Computed values

Crystal & Space group & Case & Theory & Remark & Result \\
\hline
(11$\bar{2}$0)-oriented TlKI$_{2}$ surface & R$\bar{3}$m, rhombohedral & 12.3 Å film & HSE06 & - & surface energy 0.15 J/m² \\
(110)-oriented AlZnSc$_{2}$ surface & P4/mmm, tetragonal & 9.3 Å film & mBEEF & - & work function 3.87 eV \\
(100)-oriented ordered Sn$_{0.5}$Ge$_{0.5}$O$_{2}$ surface & Pmmm, orthorhombic & 7.6 Å film & HISS & doubtful: it includes the strain energy of another functional's geometry & surface energy 2.05 J/m² \\
MgYPd2 & P4/mmm & - & PBEsol & - & density of states within about 0.4 eV of the Fermi level 0.418 states/eV per atom \\
NbTiBa$_{2}$O$_{6}$ & Fm$\bar{3}$m, cubic & - & PBEsol+DMFT & - & largest lasting moment of a d shell in the paramagnet 0.158 μB; largest instantaneous moment of a d shell 1.424 μB \\
ZrWSe$_{3}$Te & P$\bar{3}$m1, trigonal & In$_{\mathrm{Zr}}$ center, 25% In & r2SCAN+rVV10 & - & lattice constant a 3.555 Å; lattice constant c 26.74 Å; mean distance from the doped site to its 6 nearest neighbours 2.730 Å; change in volume per atom -0.058 % \\
(110)-oriented GaAu surface & Pnma, orthorhombic & 4.7 Å film & HSE06 & doubtful: it includes the strain energy of another functional's geometry & surface energy 0.82 J/m² \\
As$_{2}$O$_{3}$ & C2, monoclinic & 2D form, 1 layer & r2SCAN+rVV10 & - & ionization potential 6.26 eV \\
Sr2Au & Pnnm & (001) surface, 9.0 Å film & r2SCAN+SOC & - & surface energy 0.55 J/m² \\
Ag5Cu & P4/mmm & - & PET-OMat-S (machine-learned potential) & - & lowest optical phonon at the zone centre (negative if imaginary) 54.29 cm⁻¹ \\
GaFe$_{5}$ & C2/m, monoclinic & In$_{\mathrm{Ga}}$ center, 1 in 4 & r2SCAN & - & substitution energy 1.15 eV \\
Al$_{3}$GaZn$_{4}$La$_{2}$ & P$\bar{4}$m2, tetragonal & Ga$_{\mathrm{Zn}}$[0] center (site 3 of 3), 30-atom cell, from the pure elements & PET-MAD-S 1.6 (machine-learned potential) & - & defect formation energy -0.23 eV \\
Heusler SnPd$_{2}$Sc & Fm$\bar{3}$m, cubic & Ta$_{\mathrm{Sc}}$ center, 1 in 8 & r2SCAN+SOC & - & density of states within about 0.4 eV of the Fermi level 0.431 states/eV per atom \\
Nb3CN2 & P21 & - & r2SCAN & - & computed band gap 0.00 eV \\
ZnCd$_{3}$S$_{3}$Te & P1, triclinic & Ag$_{\mathrm{Cd}}$ center (site 2 of 6), 1 in 12 & r2SCAN & doubtful & substitution energy 1.44 eV \\
(010)-oriented TiNi surface & Pnma, orthorhombic & 8.1 Å film & r2SCAN+rVV10 & - & surface energy 2.66 J/m² \\